Simulation summary

* free-standing (201) slab of antipolar orthorhombic (Pbca) HfO<sub>2</sub> with 8 cation layers, hkl in the 10.0 × 5.2 × 5.0 Å cell setting, 3 H<sub>2</sub>O/74 Å² adsorbed on each face: PBEsol on r2SCAN+rVV10 geometries (remark: not checked against measurements) energy relative to the bulk monoclinic (P21/c) phase and free H2O at 0 K 182.5 meV per cation, energy of the crystal that it was cut from relative to the bulk monoclinic (P21/c) phase 42.3 meV per cation
* surface decomposition of SiH<sub>3</sub>I* to SiH<sub>3</sub>* + I* on the Si termination of Mo<sub>5</sub>Si<sub>3</sub>(110): optB88-vdW//rev-vdW-DF2 (remark: not checked against measurements) reaction energy (each species adsorbed separately) -1.28 eV
* rhombohedral perovskite AlLaO<sub>3</sub>, Cu on the Al site, total spin moment of 2 μB in the 0 charge state and 1 μB in the -1 charge state: HISS (remark: this method missed its lab check) transition level above valence band (0/-1) 2.17 eV, transition level below conduction band (0/-1) 3.99 eV
* GaAs(110) with every top-layer Ga capped by one OH group and every top-layer As capped by one H, recoil ejection of H from the surface, T = 0 K, cell area A = 1.35 nm², outward recoil ⊥ surface, outermost H bound to 1 surface O: r²SCAN (remark: not checked against measurements) frozen-atom removal energy (to take neutral H far away with every atom frozen) 5.10 eV